formula	symmetry	case	method	remark	result
trigonal ordered Hf0.8Ti0.2S2	P-3m1, No. 164	niobium dopant on a titanium site (Nb_Ti), substitution level 1/4	r²SCAN+D3(BJ)	doubtful	calculated largest eigenvalue gap in the neighborhood of the Fermi level 0.350 eV
triclinic Mg2CuAs2O8	P-1, No. 2	neutral oxygen vacancy (V_O) (site 1 of 4), 26-atom host supercell	PBEsol	-	net spin magnetic moment per cell 2 μB; maximum spin magnetic moment on a single atom 0.616 μB